DFT results

crystal  space group  system  theory  remark  result
bare Mo(110) versus amorphous SiO2 with 4.1 OH per nm²  -  initial uptake of MoOCl4 after the inhibitor butanal (100 Pa; a layer with a one-molecule gap in each cell wherever it stays), precursor at 10 Pa  transition-state theory on r2SCAN+rVV10 (no better than guessing on published processes)  this method missed its lab check on sticking probabilities; first steps on ideal surfaces, not a film's selectivity; one patch of a glass that a learned potential made; the slab has a lower form; this approach missed its lab check on selectivity; uptake on Mo(110) is rough  log10 uptake rate on Mo(110) minus log10 uptake rate on SiO2 at 250 °C 1.2; log10 uptake rate on Mo(110) minus log10 uptake rate on SiO2 at 400 °C 1.8
otherwise H-covered 4H-SiC(11-20)  -  reaction BH2* → BH* + H* (decomposition of an adsorbed fragment; the group's H moves to a surface C atom that is bonded to its site) at two bonded surface atoms (Si-BH2 and bare C), 1.07 nm² cell  ωB97M-V//r2SCAN+rVV10 with a CCSD(T) cluster correction  r2SCAN+rVV10 missed its lab check on barriers; other bonds change too; the surface rearranged as it relaxed  activation barrier from the start of the path 2.12 eV; reverse activation barrier E_a(rev) 1.25 eV
oxygen vacancy near the a-Al2O3/a-InGaZnO4 interface  -  site in the amorphous InGaZnO4 film, 3.8 Å off interface 1, CN = 3 (Ga)  DFT-HSE06  one site in one model; one charge is only metastable; the glass itself may hold the carrier; a nearby site is lower; a lower state of another sort isn't counted; not converged with the cell's size; a lower structure may be missing; this method missed its lab check  (+2/0) charge transition level above the a-InGaZnO4 VBM 2.93 eV; thermodynamic transition level (+2/0), energy below the conduction band minimum of amorphous InGaZnO4 -0.30 eV; (+2/0) charge transition level above the a-Al2O3 VBM 2.50 eV; thermodynamic transition level (+2/0), energy below the conduction band minimum of amorphous Al2O3 2.94 eV
bare C54-TiSi2(001) versus amorphous SiO2 with 4.1 OH per nm²  -  initial uptake of (1,3-cyclohexadiene)(p-cymene)ruthenium with no inhibitor, precursor at 10 Pa  transition-state theory on optB88-vdW//r2SCAN+rVV10 (no better than guessing on published processes)  r2SCAN+rVV10 missed its lab check on sticking probabilities; first steps on ideal surfaces, not a film's selectivity; one patch of a glass that a learned potential made; the limits are for a further step that takes 1 s or no time; the slab has a lower form; this approach missed its lab check on selectivity; uptake on SiO2 may be too low; uptake on TiSi2(001) may be too high  lower limit of the base-10 logarithm of the rate of uptake on TiSi2(001) relative to that on SiO2 at 150 °C 0.0; lower limit of the base-10 logarithm of the rate of uptake on TiSi2(001) relative to that on SiO2 at 250 °C 0.0; lower limit of the base-10 logarithm of the rate of uptake on TiSi2(001) relative to that on SiO2 at 350 °C 0.4; upper limit of log10 of the uptake rate on TiSi2(001) over that on SiO2 at 150 °C 4.1; upper limit of log10 of the uptake rate on TiSi2(001) over that on SiO2 at 250 °C 7.2; upper limit of log10 of the uptake rate on TiSi2(001) over that on SiO2 at 350 °C 8.7
gallium zinc oxide (amorphous, 1 Ga per 5 Zn)  -  Zn atom (neighbours O at 1.93, 1.93 and 1.94 Å; nearest metal Zn at 2.88 Å; 1.83 Å from the defect) at an O vacancy (charge +1; the missing O was bonded to 4 Zn; nearest metals Zn at 1.8 Å, Zn at 2.1 Å, Zn at 2.3 Å, Zn at 2.5 Å and Zn at 3.4 Å)  LAK on r2SCAN geometries  a learned potential made the glass; this form is never the stable one in HSE06  spin-up minus spin-down s-electron count in the atomic PAW sphere 0.017 electrons; p-electron spin moment of the atom within its PAW sphere 0.025 electrons; d spin density integrated over the atom's PAW sphere 0.016 electrons
native cobalt oxide, modelled as wurtzite CoO(0001) with 5.7 bridging OH/nm²  -  full inhibitor layer of acetylacetone (enol) (bound by Hacac + OH* → C5H7O2* + H2O), lateral cell area 1.40 nm², 2.8 molecules per square nanometre  r2SCAN+rVV10  -  slab E_HOMO (vacuum level = 0) -2.84 eV; LUMO energy of the slab relative to the vacuum level -1.88 eV
Sc-Al compound ScAl  #221  Al_{i} defect  RPBE + transition-state theory with r2SCAN vibrations  the same calculation in r2SCAN missed its lab check on diffusion in compounds  base-10 logarithm of the defect diffusivity in cm²/s at 300 °C -9.0
gas-phase dissociation BMe2(NEtMe)⁺ → BMe(NEtMe) + CH3⁺  -  -  ωB97M-V//ωB97X-D3(BJ)  not checked against measurements  E_diss at 0 K 5.87 eV
IGZO  #10  O_{i}–H_{i} complex, Ga and Zn ordered in rows, charge 0, spin 1/2, about C1 symmetry, nucleus: H with 1 O at 0.97 Å, part of the defect, 2.7 Å from the atom with the most spin  DFT-HSE06  this charge is never the stable one  smallest-magnitude principal value of the ¹H hyperfine tensor 6.28 MHz; intermediate-magnitude principal value of the ¹H hyperfine tensor -11.6 MHz; ¹H A-tensor principal component of greatest magnitude -22.8 MHz
iridium monosilicide (101) surface  #62  outer planes as cut: Si/Ir2/Ir2/Si at depths of 0.0/0.2/1.9/2.1 Å, axes: 5.6 × 3.3 × 6.3 Å  r2SCAN+rVV10//rev-vdW-DF2  not checked against measurements  surface energy (at mid-range chemical potentials) 3.36 J/m²
amorphous indium gallium zinc oxide with an atomic ratio of In:Ga:Zn = 2:2:1  -  In atom (bonded to 6 O at 2.16 to 2.34 Å), defect-free, melt-quenched sample 5  r2SCAN with semicore states  such values missed their lab check, which had only other elements; a learned potential made the glass  ¹¹⁵In quadrupole coupling C_Q (eQV_zz/h) 158 MHz
initially bare NiSi(010), in the setting Pnma, whose b is the shortest axis, after adsorbing 3.5 Cl per nm²  -  1.13 nm² cell  rev-vdW-DF2//r2SCAN+rVV10  the starting surface has a lower form  work function 5.39 eV; shift in work function (ΔΦ) caused by the surface modification 0.52 eV
wurtzite ZnO  P63mc  C on Zn's site, charge +2, C relaxed off the site, no free-carrier scattering, averaged over directions  PBEsol (partly with r2SCAN force constants) + T-matrix and Boltzmann transport  the same calculation in r2SCAN missed its lab check on dopants that give free carriers; the defect's scattering is probably a little low; rough, as an atom is too loosely held to be harmonic  phononic thermal conductivity at 300 K with 1 × 10¹⁷ defects per cubic centimeter 46.0 W/mK; phonon thermal conductivity at 300 K and a defect density of 1 × 10¹⁸ cm⁻³ 43.4 W/mK; lattice thermal conductivity at 300 K for a defect concentration of 1 × 10¹⁹ cm⁻³ 32.8 W/mK; lattice thermal conductivity κ_L (300 K, 1e20 defects/cm³) 15.3 W/mK; phonon heat conductivity for 1 × 10²¹ defects per cubic centimeter at 300 K 4.52 W/mK
Si(100)-(2×1) with every dimer capped by one OH and one H, the OH groups aligned on one side of the row  -  O atom (in a molecule with no bond to the surface; bonded to C; accepting an H bond from O) of intact adsorbed acetic acid, θ = 0.85 nm⁻²  PBEsol ΔSCF on r2SCAN+rVV10 geometries  at best metastable, as a reacted form is lower  O 1s binding energy (referenced to the vacuum level of the adsorbate-free surface, calibrated to one measured line) 536.65 eV
interstitial C at an asymmetric Σ33 GB in bcc Mo, 33.6° (-2 -13 5)/(-3 -3 2)  -  site 72 of 76, sorted from most to least stable with an ML potential, 0.72 solute atoms nm⁻²  LAK + Landauer transport  the same calculation in r2SCAN missed its lab check on pure metals' clean boundaries  RA_doped − RA_clean 0.036 fΩ m²; RA product 0.922 fΩ m²; R̄ (incident from (-2 -13 5) grain) 52.2 %; R̄ (incident from (-3 -3 2) grain) 51.7 %; Landauer conductance per unit cross-sectional area 0.5634 ×10¹⁵ S/m²
gaseous SnCl4(PH3)  -  name: tetrachloro(phosphine)tin  ωB97X-D3(BJ)  -  distance between the central Sn atom and a coordinating Cl atom 2.312 angstrom; Sn–P distance 2.766 angstrom; smallest angle subtended at tin by two bonded chlorine atoms 99 degrees; θ_max(Cl–Sn–Cl) 118 degrees; Cl-Sn-P bond angle (min.) 81 degrees; widest Cl–Sn–P angle 180 degrees
amorphous-phase Si3N4  -  one He atom, lowest-energy interstitial site of one cell, centre 2.61 Å from the nearest pristine host atom, shortest contact with the host He···N 2.63 Å  PBE0-D3(BJ) on r2SCAN+rVV10 geometries  not checked against measurements; a learned potential made the glass  gas insertion energy E_ins (w.r.t. the free gas, negative for binding) 0.10 eV
wurtzite AlN alloyed with Mg and Hf at 4.17% and 4.17% of the cation sites, respectively  -  stress-free, Al44Mg2Hf2N48 SQS supercell, one configuration, monodomain  r2SCAN+rVV10  this method missed its lab check  piezoelectric coefficient d33 6.8 pm/V; piezoelectric coefficient d31 -2.7 pm/V; piezoelectric coefficient d15 -2.7 pm/V; effective d33,f of a film clamped by its substrate, along c 4.98 pm/V
tungsten-electrode MIM stack, W(110)/a-Al2O3/W(110)  -  -  DFT-PBEsol  one small model of the interface  ΔN_Bader/A of the electrode (positive for electrons gained) -1.30 per nm²
gaseous As(vinyl)2  -  name: divinylarsenic  B2GP-PLYP-D3(BJ)//ωB97X-D3(BJ)  not checked against measurements  vertical ionization potential 7.29 eV; adiabatic IE 7.26 eV; vertical electron affinity 1.18 eV; AEA 1.32 eV; anion vertical detachment energy 1.33 eV
LuNiP  P63/mmc  r2SCAN structure  r2SCAN + Boltzmann transport with a constant relaxation time  this method missed its lab check on Hall coefficients for a constant mean free path  initial slope dρ_H/dB of the ordinary Hall resistivity for B ∥ a at 295 K (negative if electron-like) -1.36 ×10⁻¹⁰ m³/C; normal Hall coefficient at 295 K in a weak magnetic field parallel to c (negative for n-type conduction) 9.15 ×10⁻¹⁰ m³/C; low-field ordinary Hall constant at 295 K, averaged over field directions (positive if hole-like) 2.14 ×10⁻¹⁰ m³/C
gas-phase dissociative ionization e⁻ + Al(CH2tBu)Cl2 → AlCl2 + CH2tBu⁺ (rearranged) + 2 e⁻  -  -  PBE0-D3(BJ)//ωB97X-D3(BJ)  not checked against measurements  0 K thermochemical threshold energy 9.71 eV
O vacancy near the interface of Hf0.5Zr0.5O2/SiO2 on the (001) surface of Si  -  1.7 Å into the amorphous SiO2 from interface 3, the second interface of SiO2 with Hf0.5Zr0.5O2, at a site bonded to 2 Si  TASK  one site in one model; a metastable level in HSE06; not converged with the cell's size; the same calculation in HSE06 missed its lab check  +2/+1 trap level above the silicon valence band edge 0.80 eV
adsorbate-free GaAs(001)-β2(2×4)  -  reaction AsH3(g) → AsH2* + H* (dissociative adsorption; AsH2 goes to the Ga atom and H to the As atom) at a threefold atom at the trench's edge and the dimer atom that it bears (bare Ga and bare As), surface cell area 2.55 nm²  rev-vdW-DF2//r2SCAN+rVV10  r2SCAN+rVV10 missed its lab check on barriers  ΔE‡ (from the adsorbed state) 1.01 eV; ΔE‡ measured from the infinitely separated reactants 0.50 eV; reverse activation barrier E_a(rev) 1.25 eV
Ru substituting for Ir at the Σ3 (111)[1-10] symmetric tilt grain boundary in CsCl-type IrAl  -  substituting on the most compressed Ir site, one solute atom per 0.62 nm²  DFT-r2SCAN  not checked against measurements  energy change on moving the solute from a substitutional site in bulk IrAl to the segregation site 0.64 eV
gas-phase ion-pair formation e⁻ + InMe(dmae) → In(dmae)⁺ + CH3⁻ + e⁻  -  dmae: 2-dimethylaminoethoxo  ωB97M-V//ωB97X-D3(BJ)  not checked against measurements  0 K thermochemical threshold energy 8.35 eV
4-atom indium nucleus on the clean AlN(10-10) surface  -  energetically best arrangement flat on the substrate  r2SCAN+rVV10  -  minimum In-In interatomic distance in the cluster 3.00 angstrom; shortest bond length to surface N 2.29 angstrom; sum of the Bader charges of the cluster atoms 0.34 e; m_s of the cluster (Hirshfeld, net) 0.0 μB; cluster/support interaction energy with the isolated cluster kept at its adsorbed geometry (positive for attraction) 5.83 eV
CHNH* dissociation to HCN* + H* on the CoSi2(110) surface exposing both Co and Si  -  -  rev-vdW-DF2  not checked against measurements  reaction energy relative to isolated adsorbed species, without coadsorbate interactions 0.56 eV
layered hexagonal phase of Zn0.67Mg0.33O with titanium on 2.08% of the cation sites and a compensating cation-vacancy concentration of 2.08% of those sites, constrained to stay flat  -  relaxed lattice parameters and positions (zero stress), one Zn30Mg16TiO48 SQS, no configurational averaging  DFT-PBEsol  not checked against measurements  a-axis lattice parameter 3.446 angstrom; c-axis lattice constant 4.356 angstrom
amorphous Ga2O3  -  Ga atom (with a share of the trapped electrons; neighbours O at 1.90, 1.91 and 1.96 Å; nearest metal Ga at 2.49 Å; 1.59 Å from the defect) at an O vacancy holding one H (charge -1; as H on metal; the missing O was bonded to 3 Ga; nearest metals Ga at 1.6 Å, Ga at 1.6 Å, Ga at 2.1 Å, Ga at 3.3 Å and Ga at 3.4 Å)  LAK on r2SCAN geometries  such values missed their lab check; a learned potential made the glass; metals trap two of the electrons, and in HSE06 such forms are almost never as stable as charge +1  ⁷¹Ga quadrupolar coupling constant C_Q -30.4 MHz; quadrupolar asymmetry 0.21
Pt-Al compound Pt2Al3  #164  J ∥ [-12-10] on (10-10), single crystal, Fuchs-Sondheimer-type diffuse surfaces with p = 0  r2SCAN + a Boltzmann size-effect model  not checked against measurements; its bulk resistivity comes from a calculation that missed its lab check  295 K resistivity of a square nanowire, 5 nm × 5 nm cross-section 28.6 μΩ-cm; 295 K resistivity of a square nanowire, 10 nm × 10 nm cross-section 17.2 μΩ-cm; 295 K resistivity of a square nanowire, 20 nm × 20 nm cross-section 11.2 μΩ-cm
bare (-111) surface of monoclinic ZrO2  -  O atom (in C5H7O2; bonded to C, and to Zr of the surface; one of 2 alike) of reacted acetylacetone (enol) (split into C5H7O2 (on Zr) and H (on O)), θ = 0.75 nm⁻²  r2SCAN ΔSCF on r2SCAN+rVV10 geometries  not checked against measurements; other products may be lower  O 1s binding energy shift relative to O bonded to C in gas-phase acetylacetone -0.64 eV; initial-state part of the O 1s shift (relative to O bonded to C in gaseous Hacac) 0.77 eV; final-state (screening) part of the O 1s shift (relative to O bonded to C in gaseous Hacac) -1.41 eV